Simulation summary

gas-phase dissociation RuCp(CO)2 → RuCp(CO) + CO by B2GP-PLYP-D3(BJ)//ωB97X-D3(BJ) (remark: not checked against measurements) → energy required to break the bond at T = 0 K 2.51 eV
amorphous In-Ga-Zn-O (In:Ga:Zn = 3:2:1), Ga atom (neighbours O at 1.81, 1.85 and 1.89 Å; H at 1.61 Å; nearest metal Ga at 3.19 Å; 1.61 Å from the defect) at an O vacancy holding two H (charge +2; as one H on metal and a hydroxyl; the missing O was bonded to 2 In, 1 Ga and 1 Zn; nearest metals Ga at 1.9 Å, Zn at 2.4 Å, In at 2.7 Å, In at 3.0 Å and In at 3.7 Å) by DFT-r2SCAN (remark: such values missed their lab check; a learned potential made the glass) → ⁷¹Ga quadrupolar coupling constant C_Q 20.1 MHz, η (EFG) 0.53
gas-phase unimolecular decomposition of the C2H5 cation to the CH3 cation and neutral CH2, parent molecule: ethyl radical by ωB97M-V//ωB97X-D3(BJ) (remark: not checked against measurements) → fragmentation energy at 0 K 6.02 eV
the reaction Ni(CH3CH(CH3)NC(CH3)NC(CH3)CH3)(iPr-amd)* → Ni(iPr-amd)* + CH3CH(CH3)NC(CH3)NC(CH3)CH3* on Al/Ni-terminated NiAl(110), iPr-amd: N,N'-diisopropylacetamidinate by RPBE//rev-vdW-DF2 (remark: this method puts whole depositions too far uphill) → ΔE of reaction with adsorbates at infinite separation -1.12 eV
surface reaction CHCHCCHCH(a) → CHCHC(a) + C2H2(a) over Si-terminated PtSi(011) (axes b < a < c) by optB88-vdW//rev-vdW-DF2 (remark: not checked against measurements) → ΔE of reaction with adsorbates at infinite separation 1.31 eV
substrate-free Hf0.5Zr0.5O2 film with a thickness of 8 cation layers, cut parallel to the (101) plane of the polar Pca21 crystal, polar axis: c, ordering: alternate Hf and Zr planes, adsorbates: none by r2SCAN+rVV10 (remark: not checked against measurements) → effective co-ordination number of cation layer 1, counting inwards from the face with positive bound polarisation charge 5.2, effective co-ordination number of cation layer 2, counting inwards from the face with positive bound polarisation charge 6.6, effective co-ordination number of cation layer 3, counting inwards from the face with positive bound polarisation charge 6.7, effective co-ordination number of cation layer 4, counting inwards from the face with positive bound polarisation charge 6.6, effective co-ordination number of cation layer 5, counting inwards from the face with positive bound polarisation charge 6.5, effective co-ordination number of cation layer 6, counting inwards from the face with positive bound polarisation charge 6.5
adsorbate-free Ir (111) facet, surface Ir atom (bonded to 9 Ir, and to N of the adsorbate; 0.1 Å above the adsorbate-free surface's top heavy atom; one of 2 alike) beside intact adsorbed NH2, adsorbed at an areal density of 0.98/nm² by r2SCAN+rVV10 → minimum Ir–Ir bond length 2.69 Å, longest Ir-Ir bond distance 2.78 Å, surface–adsorbate Ir–N bond length 2.08 Å
Ia-3 In2O3 containing 1.9×10²¹ H atoms/cm³ in place of 4.17% of the O atoms, without spin-orbit coupling, periodic arrangement of neutral dopant atoms, undoped bulk r2SCAN cell dimensions by HSE06 on r2SCAN geometries (remark: not checked against measurements) → valence-band shift ΔE_v relative to the undoped crystal, aligned at the host cores -0.046 eV, fraction of spectral weight preserved at the valence band edge 94 %, VBM weight on H 1.0 %, ΔE_C on doping (host-core aligned) 0.274 eV, remaining spectral weight at the bottom of the conduction band 87 %, H share of the CB edge 5.1 %
α-cristobalite SiO2(101) surface with 4.9 single silanols/nm², etch step (*O)Si(OH)3 + H2O(g) + NH3(g) → *OH + NH3(g) + Si(OH)4(g) (H2O breaking the last Si-O back bond, with NH3 as the proton's relay; once the site has reacted with 2 H2O), cell area 1.63 nm² by transition-state theory on HSE06-D3(BJ)//r2SCAN+rVV10 with a CCSD(T) cluster correction (remark: r2SCAN+rVV10 missed its lab check on barriers; the products lie above the transition state) → log10 k (k in s⁻¹, reaction from the adsorbed state, 25 °C) -8.8, log10 k (k in s⁻¹, reaction from the adsorbed state, 250 °C) 0.0, log10 k (k in s⁻¹, reaction from the adsorbed state, 600 °C) 4.7
the reaction CHC* → C2* + H* on Ru(0001) precovered with 7.9 CO per nm², 1.02 nm² cell by rev-vdW-DF2 (remark: not checked against measurements) → ΔE of reaction with adsorbates at infinite separation 0.72 eV
cubic BAs, B-site W, charge state -1, W relaxed off-center, resembling an interstitial–vacancy pair, free-carrier scattering neglected by PBEsol (partly with r2SCAN force constants) + T-matrix and Boltzmann transport (remark: the same calculation in r2SCAN missed its lab check on dopants that give free carriers; rough, as it's largely extrapolated to long waves; rough, as its electronic state depends on the k-points; sensitive to a small gap between the defect's levels) → lattice thermal conductivity κ_L (300 K, 1e21 defects/cm³) 21.0 W/m-K
gas-phase dissociative electron attachment e⁻ + GaH2(OtBu) → GaH2⁻ + OtBu by PBE0-D3(BJ)//ωB97X-D3(BJ) (remark: not checked against measurements) → thermochemical threshold at 0 K 2.76 eV
amorphous InGaZnO4 quenched at 270 K/ps, Zn atom (bonded to 4 O; 3.85 Å from the defect) at an O vacancy holding one H (charge -1; as H on metal; the missing O was bonded to 2 In and 2 Ga; nearest metals Ga at 1.8 Å, Ga at 2.3 Å, In at 2.5 Å, Zn at 3.4 Å and In at 3.5 Å) by LAK on r2SCAN geometries (remark: such values missed their lab check; a learned potential made the glass; the structure isn't a minimum in HSE06; it may ionize in a larger cell; metals trap two of the electrons, and in HSE06 such forms are almost never as stable as charge +1; includes a lasting rearrangement of the glass) → zinc-67 quadrupolar coupling C_Q 19.8 MHz
the gas-phase dissociative ionization e⁻ + SiMe2(OSiMe3)2 → (CH3)3SiOSi(CH3)OSi(CH3)3⁺ + CH3 + 2 e⁻, parent molecule: octamethyltrisiloxane by ωB97M-V//ωB97X-D3(BJ) (remark: not checked against measurements) → thermochemical threshold at 0 K 9.53 eV
wurtzite AlN (P63mc), Ag on Al's site, charge -2, no free-carrier scattering, 1e20 defects/cm³, averaged over directions by r2SCAN + T-matrix and Boltzmann transport (remark: this method missed its lab check on dopants that give free carriers; the defect's scattering is probably a little low) → 300 K lattice thermal conductivity with phonon MFPs boundary-limited to 20 nm 27.1 W/m-K, 300 K lattice thermal conductivity with phonon MFPs boundary-limited to 100 nm 54.6 W/m-K, 300 K lattice thermal conductivity with phonon MFPs boundary-limited to 1000 nm 82.8 W/m-K
substrate-free HfO2 film with a thickness of 6 cation layers, cut parallel to the (001) plane of the polar Pca21 crystal, 1 Ti_Hf per 1×2 surface cell (52 Å²) in cation layer 1 from the P+ surface, 2 × (OH⁻ on P+, H⁺ on P−) adsorbed per cell, polar axis ∥ [001] by r2SCAN on r2SCAN+rVV10 geometries (remark: the same calculation in r2SCAN+rVV10 missed its lab check) → Ti seg. energy vs. mid-film position (favorable when negative) -0.971 eV per Ti